Simulation summary

- Cs2SiZn (space group Cmcm, orthorhombic): HISS electron band mass 0.47 m0
- O4TaY (space group Cmc2_1, orthorhombic): GGA-PBEsol electron band mass 1.64 m0
- Cu2LuO2S2Sc (space group P4mm, tetragonal): TASK electron band mass 1.71 m0
- Bi4CsKMg4Rb2 (space group I4mm, tetragonal): r²SCAN+D3(BJ)-ATM+SOC electron band mass 0.08 m0
- Ag3As2Cs3 (space group R-3m, rhombohedral): DFT-LDA electron band mass 0.36 m0
- BaMg3O5Sr (space group Imm2, orthorhombic): TASK electron band mass 0.60 m0
- GeK4Se2SnTe2 (space group Pm, monoclinic): HISS electron band mass 0.35 m0
- CsKSbH (space group P3m1): BEEF-vdW electron band mass 0.25 m0
- CdCu2GeSSe2Te (space group Cm, monoclinic): HSE electron band mass 0.11 m0
- AlGa3Te6 (space group P1): r²SCAN electron band mass 0.24 m0
- Cu2Ga2SSe2Te (space group C2, monoclinic): GGA-PBEsol electron band mass 0.05 m0
- BiNaO6Sn2 (space group R3, rhombohedral): WC electron band mass 0.95 m0
- AsIS (space group P2_1/m, monoclinic): r²SCAN+D4 electron band mass 0.28 m0
- AlGaSrTe4 (space group P4/nbm, tetragonal): r²SCAN+D3(BJ)-ATM electron band mass 0.26 m0
- F3Li2Rb (space group I4/mmm, tetragonal): DFT-LDA electron band mass 0.56 m0
- CdHg2ZnS4 (space group Cm): r²SCAN electron band mass 0.09 m0